First-principles data

Crystal  Space group  System  Functional  Near-Fermi-level density of states (DOS, window half-width ≈ 0.2 eV) [states/eV per atom]
Cu2LaLuNi2  P-3m1  on the lattice of LaScCu2Ni2  r2SCAN meta-GGA  0.575
YAu2Sn2  P4/nmm  on the lattice of YCu2Sn2  DFT (PBEsol)  0.341